HSE06 on r²SCAN geometries run on amorphous In-Ga-Zn-O (In:Ga:Zn = 2:1:3), Zn atom (bonded to 4 O at 1.90 to 2.08 Å) (the higher in coupling of 2 such), pristine structure from quench run 1 (remark: such values missed their lab check; a learned potential made the glass) finished: ⁶⁷Zn C_Q = 21.8 MHz
HSE06 on r²SCAN geometries run on non-crystalline In-Ga oxide of metal composition In:Ga = 1:1, Ga atom (neighbours O at 1.86, 1.87, 1.90, 1.94 and 2.22 Å; nearest metal Ga at 3.15 Å; 4.26 Å from the defect) at an O vacancy holding one H (charge 0; as H on metal; the missing O was bonded to 3 In; nearest metals In at 1.9 Å, In at 2.1 Å, Ga at 3.2 Å, In at 3.3 Å and In at 3.5 Å) (remark: a learned potential made the glass; it may ionize in a larger cell; this form is never the stable one in HSE06) finished: atomic s spin population ρs in the PAW sphere = 0.005 electrons, on-site p spin magnetisation within the PAW radius = 0.006 electrons, on-site d spin population (PAW sphere) = 0.002 electrons
r²SCAN-D4/SMD//B3LYP-D4 run on aqueous Si-N bond scission in SiF3-NHSiH3 (a cluster representing silicon nitride) by H3PO4 in the presence of H3O⁺, associative reaction path, 1 M etchant as a preformed complex, 3 added explicit waters (remark: this method missed its lab check; the change with temperature is unreliable; ωB97M-V's Si-N barriers are far below those from measured etch rates) finished: log10(k_Eyring/s⁻¹) per bond at 80 °C with 1 mol/L pre-associated etchant = 5.1, log10(k_Eyring/s⁻¹) per bond at 160 °C with 1 mol/L pre-associated etchant = 6.7
r2SCAN run on Σ21 (4-21)[11-2] symmetric tilt grain boundary in CsCl-type RhAl (remark: not checked against measurements) finished: γGB = 1.694 J/m², excess volume per area, ΔV/A = 0.46 Å
PBEsol on HSE06 geometries run on SiO2 on the Si3N4 substrate, N vacancy (charge -1; 4.6 Å into the amorphous Si3N4 from the interface; nearest its centre are Si at 1.3 Å, Si at 1.6 Å and Si at 1.6 Å) in a stack (remark: atoms' shifts narrowly missed their lab check; one small model of the interface) finished: defect-induced initial-state N 1s binding-energy shift for one atom 2.6 Å from the defect center (higher-valued of 2 site types at that distance) = -0.35 eV, defect-induced initial-state N 1s CLS of a single atom at 2.7 Å from the centre of the defect = -1.18 eV, defect-induced N 1s BE shift without final-state effects (one atom 2.9 Å from the defect center, lower signed value of the 2 site types there) = -0.76 eV, defect-induced initial-state N 1s binding-energy shift averaged over 2 atoms 2.9 Å from the defect center (higher-valued of 2 site types at that distance) = -0.30 eV, defect-induced initial-state N 1s CLS of a single atom at 3.0 Å from the centre of the defect = -0.51 eV, defect-induced initial-state Si 2p CLS of a single atom at 3.1 Å from the centre of the defect = -0.55 eV
PBEsol ΔSCF on r²SCAN+rVV10 geometries run on (0001)-oriented 4H-SiC with all top-layer Si atoms capped 1:1 by H, O atom (in ClMoO2; bonded to Mo; one of 2 alike) of the adsorbed product of the step Si-H* + MoO2Cl2 → Si-MoO2Cl* + HCl, adsorbed at an areal density of 1.02/nm² (remark: its lab check passed, but had no case like this; the product may have lower forms; less sure, as electrons probably drifted into a level that the hole pulls down) finished: binding energy Eb of the oxygen 1s level with respect to the vacuum level of the surface without adsorbates (calibrated to one measured line) = 536.39 eV
scalar-relativistic r²SCAN run on an isolated pair of neutral Cr and La atoms, lowest electronic state found, spin-unrestricted finished: ⟨S**2⟩ at r = 2.2 Å = 4.65
CCSD(T)//ωB97X-D3(BJ) run on Si(NH2)3⁺ + NH2 + 2e⁻ channel in electron ionization of gas-phase Si(NH2)4 (remark: not checked against measurements) finished: thermodynamic threshold (T = 0 K) = 10.23 eV
r²SCAN+rVV10 run on aluminum-doped ZrO2, antipolar orthorhombic phase (Pbca), 6.25% of cation sites doped, 1.56% of oxygen sites vacant as compensation, epitaxially strained to the (111) plane of the polar phase at -1% biaxial strain, in its own lowest-energy orientation, single Zr30Al2O63 SQS finished: effective coordination number of aluminum = 4.8, average length of bonds to Al = 1.900 Å, effective coordination number of zirconium = 6.7, average length of bonds to Zr = 2.142 Å, effective coordination number of oxygen = 3.3, average length of bonds to O = 2.121 Å
r²SCAN+rVV10 run on amorphous Si3N4 with surface densities of 4.3 NH2 and 4.3 NH per nm², MoF6 adsorbed on a full inhibitor layer of acetic acid (bound by AcOH + NH2* → C2H3O2* + NH3; 4.3 per nm²), 1.16 nm² surface unit cell (remark: not checked against measurements; one patch of a glass that a learned potential made; the slab has a lower form) finished: energy of molecular adsorption, with negative values meaning bound = -0.59 eV
r²SCAN+rVV10//rev-vdW-DF2 run on the reaction CHCHC* → CHCC* + H* on N-terminated ε-TaN(10-11) (remark: not checked against measurements) finished: ΔE_rxn (species adsorbed separately) = -0.29 eV
PBE0-D3(BJ) run on gas-phase reaction Ta(NtBu)Cl3 → Ta(NtBu)Cl2 + Cl finished: enthalpy of bond dissociation at 298 K = 474.0 kJ mol⁻¹, reaction entropy change at 298 K, 1 bar = 160 J/(mol K)
LAK on r²SCAN geometries run on low-density non-crystalline InGaZnO4 (mass density 4.75 g/cm³), Zn atom (neighbours O at 1.79, 1.82 and 2.27 Å; nearest metal Zn at 2.90 Å; 2.9 Å from the defect) at an O vacancy (charge +1; the missing O was bonded to 1 In, 1 Ga and 2 Zn; nearest metals Zn at 2.1 Å, Ga at 2.2 Å, In at 2.4 Å, Zn at 2.9 Å and Zn at 2.9 Å) (remark: not checked against measurements; a learned potential made the glass; the isotropic part lacks core polarization; this form is never the stable one in HSE06) finished: isotropic ⁶⁷Zn hyperfine coupling constant = -29.8 MHz, ⁶⁷Zn hyperfine coupling Axx (smallest-magnitude principal value) = -27.4 MHz, ⁶⁷Zn hyperfine principal value (intermediate in magnitude) = -28.4 MHz, largest-magnitude principal value of the ⁶⁷Zn hyperfine tensor = -33.5 MHz
r²SCAN+rVV10 run on hydroxylated MgO(111) (13.1 bridging OH/nm²), Cl atom (in ClMoO2; bonded to Mo; accepting an H bond from O) of the adsorbed product of the step O-H* + MoO2Cl2 → O-MoO2Cl* + HCl, adsorbed at an areal density of 1.09/nm² (remark: the product may have lower forms) finished: bond length d(Cl-Mo) = 2.44 Å, H···A hydrogen-bond length (accepted from O) = 2.41 Å, height z (z = 0 at the top heavy atom of the adsorbate-free surface) = 2.7 Å
r2SCAN run on interstitial O2 in a-InGaZnO with In:Ga:Zn = 1:2:1, void-adjacent site where it sits as triplet O2 in charge state 0, one O not bonded to any metal, the other bonded to Zn at 2.46 Å (remark: a learned potential made the glass; not checked against measurements, and a related check on crystals missed; one site in one model) finished: (0/2-) charge transition level below the CBM = 0.34 eV, (0/1-) charge transition level below the CBM = 0.29 eV, (1-/2-) charge transition level below the CBM = 0.40 eV
rev-vdW-DF2 run on NH-covered Pt(111), 1.29 nm² surface supercell (remark: the surface itself rearranges) finished: mean formation energy per adsorbate at 9.3 per nm², against NH3(g) and H2(g) = 1.04 eV, mean formation energy per adsorbate at 11.7 per nm², against NH3(g) and H2(g) = 1.26 eV
transition-state theory on CCSD(T)//PBE0-D3(BJ) run on gas-phase reaction ZnH(OMe) → Zn + MeOH (remark: not checked against measurements) finished: lg(k∞/s⁻¹) at T = 200 °C = -14.1, lg(k∞/s⁻¹) at T = 300 °C = -9.2, lg(k∞/s⁻¹) at T = 400 °C = -5.8
ωB97M-V//PBE0-D3(BJ) run on the gas-phase reaction Ru(hfac)2 + H2O → Ru(OH)(hfac) + Hhfac, hfac: hexafluoroacetylacetonato (remark: not checked against measurements; a ground state's spin is unsure) finished: enthalpy change of the reaction at 298 K = 163.3 kJ mol⁻¹, ΔGr at 298 K and 1 bar = 141 kJ mol⁻¹, ΔGr at 500 K and 1 bar = 124 kJ mol⁻¹, ΔGr at 700 K and 1 bar = 107 kJ mol⁻¹
r²SCAN+rVV10 run on bare Cu(111) surface, etch step CCl4(g) → CCl3 (on 3 Cu) + Cl (on 3 Cu), where the CCl3 is held only through its Cl, with no bond from its C to the surface (CCl4 breaking its C-Cl bond), surface unit cell of 0.88 nm² finished: change in zero-point energy from the adsorbed state to the transition state = -0.02 eV, difference in zero-point vibrational energy between the transition state and the separated reactants = -0.03 eV, change in zero-point energy on adsorption, before reaction = 0 eV
PBEsol on r²SCAN+rVV10 geometries run on MFM capacitor at V = 0 (film: Pca21 Hf0.5Zr0.5O2 (001), both electrodes: ZrB2 (0001) with B termination), 8 cation planes in the ordered alloy film, lattice mismatch taken up by straining the AlB2-type ZrB2, sharp-interface monodomain model, polarization relative to the cubic fluorite parent (remark: the same calculation in r2SCAN+rVV10 missed its lab check; includes any change in the interface's bonding) finished: change in electron barrier height on polarisation reversal (pointing away from the electrode minus towards it) = -0.35 eV
PBEsol on rescaled r²SCAN geometries run on IrAl intermetallic (space group Pm-3m), free-standing 1.95 nm thick (100) film, atomic layers: 13, termination: Al on both faces (remark: the relaxation wasn't fully converged) finished: largest local magnetic moment on any atom = 0.11 μ_B, minimum local magnetic moment (negative if antiparallel to the largest) = 0.00 μ_B, summed site magnetic moments Σm_i per 13-atom cell = 0.48 μ_B
PBEsol ΔSCF on r²SCAN+rVV10 geometries run on bare Mo(110), surface Mo atom (bonded to 10 Mo, and to N of the adsorbate; 0.1 Å above the adsorbate-free surface's top heavy atom; one of 3 alike) beside intact adsorbed benzotriazole, coverage 0.89 per nm² (remark: its lab check passed, but had no case like this) finished: EB(Mo 3d5/2) (EF = 0, calibrated to one experimental line) = 227.84 eV, ΔEB(Mo 3d5/2) relative to the substrate line = -0.06 eV
r²SCAN+rVV10 run on uncharged 180° domain wall in an SnS-type monolayer of SnS, at -2% strain along the armchair axis with the other axis held, started on a row with an upper metal, two walls per 10 cells (remark: not checked against measurements; the wall may be at a saddle, and functionals differ widely) finished: wall line energy γDW (negative values indicate a preference for stripes) = 45.00 meV/Å, wall width (from the steepest gradient between rows) = 6.9 Å, polar displacement ratio u_max/u0 (peak between walls over uniform layer) = 0.99
r2SCAN run on amorphous form of In2O3, In atom (with a share of the trapped electrons; neighbours O at 2.14, 2.14, 2.16 and 2.45 Å; nearest metal In at 2.88 Å; 3.1 Å from the defect) at interstitial H (charge -1; as a hydroxyl; nearest metals In at 2.4 Å, In at 2.5 Å, In at 2.6 Å, In at 2.8 Å and In at 3.1 Å) (remark: such values missed their lab check, which had only other elements; a learned potential made the glass; the structure isn't a minimum in HSE06; metals trap two of the electrons, and in HSE06 such forms are almost never as stable as charge +1; includes a lasting rearrangement of the glass) finished: ¹¹⁵In C_Q = 219 MHz, ηQ = 0.74
ωB97M-V/SMD//B3LYP-D4 run on the second transition state in the aqueous cleavage of the Si-Si bond of Si(OH)3-SiH3 (a cluster model of silicon) by F⁻, 3 further explicit waters, etchant at 1 mol/L, associative path; at this point: Si-Si breaks finished: Si-Si Wiberg bond order (bond to the leaving group) = 0.29, IAO charge on the central Si atom = 1.88 e, net atomic charge of the leaving Si from IAO population analysis = -0.23 e
LAK on r²SCAN geometries run on amorphous In-Ga-Zn-O (In:Ga:Zn = 4:1:1), H atom (of a hydroxyl; nearest O at 0.972 and 2.37 Å; its O has Ga at 1.96 Å (which has 4 O), In at 2.28 Å (5 O), In at 2.35 Å (5 O)) at interstitial H (charge +1; as a hydroxyl; nearest metals Ga at 2.4 Å, In at 2.7 Å, In at 2.7 Å, Ga at 2.9 Å and Ga at 3.1 Å) (remark: such values missed their lab check, which had only other elements; a learned potential made the glass) finished: C_Q(²H) = 0.283 MHz, ηQ = 0.05
r²SCAN+rVV10//rev-vdW-DF2 run on the reaction CHCHCHCHC* → CHCHCHCH* + C* on Si-terminated tetragonal MoSi2(112) (remark: not checked against measurements; the surface itself rearranges) finished: ΔE_rxn (species adsorbed separately) = 1.43 eV
B3LYP-D4/C-PCM run on second intermediate in the aqueous cleavage of the Ti-N bond of Ti(OH)3-NHTi(OH)3 (a cluster model of the oxidised surface of a nitride of Ti) by HF2⁻ with NH4⁺, 3 further explicit waters, etchant at 1 mol/L, its parts already together, a path on which the metal first binds the new group; at this point: with the bond whole and a new group other than water on the metal finished: interatomic distance r(Ti-N) for the bond to the departing group = 2.215 Å
r²SCAN+rVV10 run on a single Ni adatom at an A step (with a square microfacet) of Ni(111) finished: E_step − E_terrace (adatom at the lower step edge) = -1.018 eV
ωB97X-D3(BJ) run on gas-phase abstraction Ru(chd)(CO)3 + H → Ru(cyclo[CH2CHCHCHCHCH])(CO)3 + H2, chd: 1,3-cyclohexadiene finished: length of the reacting C–H bond in the first reactant = 1.10 Å, C–H Mayer bond order in the first reactant (reacting bond) = 0.94, Ru partial charge in the first reactant (Hirshfeld scheme) = 0.28 e, Hirshfeld charge of the reaction-site C atom in the first reactant = -0.08 e
HSE06 run on unsaturated bond on a Ga atom bonded to three N atoms, close to the interface of SiO2 on the polar faces of GaN, Ga-face GaN(0001)/SiO2, interface no. 1, 0.7 Å on the GaN side (remark: one site in one model; this method failed its lab check on Si and SiC) finished: thermodynamic charge transition level ε(+1/0) referenced to the GaN valence band maximum = 3.00 eV
r²SCAN + T-matrix and Boltzmann transport run on aluminum arsenide (AlAs), B_Al defect, electrically neutral, 1x10^20 defects/cc (remark: this method missed its lab check) finished: lattice contribution to the thermal conductivity at 200 K = 83.1 W/m-K, lattice contribution to the thermal conductivity at 400 K = 43.9 W/m-K, lattice contribution to the thermal conductivity at 600 K = 29.7 W/m-K